Computed values

Formula; Symmetry; System; Method; Remark; Result
Y9In3N2; P-3m1; -; r²SCAN; -; "Y RMS displacement per axis at 298 K 0.090 Å; In RMS displacement per axis at 298 K 0.090 Å; N RMS displacement per axis at 298 K 0.083 Å"
CdInPSe; R3m; at 600 K; r2SCAN+rVV10; -; "median free path ℓ of the phonons that carry heat 55 nm; median velocity of the phonons responsible for heat conduction 2.0 km s⁻¹; median τ of heat-carrying phonons 25 ps"
CsHBrCl; Ima2; -; r2SCAN+rVV10; -; "average phonon frequency of the Cs atoms 53 cm⁻¹; average phonon frequency of the H atoms 895 cm⁻¹; average phonon frequency of the Br atoms 77 cm⁻¹; average phonon frequency of the Cl atoms 132 cm⁻¹"
La3GaO6; Cmc21; -; r²SCAN; -; "rms vibrational amplitude of La in the a direction at 298 K 0.074 Å; r.m.s. amplitude of vibration of lanthanum parallel to the b axis at 298 K 0.074 Å; 298 K rms displacement ⟨u_c²⟩^(1/2) of lanthanum atoms 0.072 Å; rms vibrational amplitude of Ga in the a direction at 298 K 0.080 Å; r.m.s. amplitude of vibration of gallium parallel to the b axis at 298 K 0.073 Å; 298 K rms displacement ⟨u_c²⟩^(1/2) of gallium atoms 0.064 Å"
monoclinic NbCaSr2O6; C2/m; -; r²SCAN; "has imaginary modes; may be too low, without LO-TO splitting"; highest lattice vibrational frequency 745 cm⁻¹
51R-SiC; R3m; -; r²SCAN; signs depend on the cell's orientation; "r51^el 0.52 pm/V; r13^el 0.54 pm/V; r33^el -0.80 pm/V; r22^el -0.04 pm/V"
cubic GaSc3O; Pm-3m; -; r²SCAN; -; "scattering efficiency of the most intense Raman band 0 ×10⁻⁹ per cm per sr; total Raman scattering efficiency 0 ×10⁻⁹ per cm per sr"
orthorhombic TaCu3Se2S2; Cmm2; -; r²SCAN; -; "percent change in lattice parameter a per 1% change in volume 0.29; percent change in lattice parameter b per 1% change in volume 0.37; % change in c per 1% change in cell volume 0.34"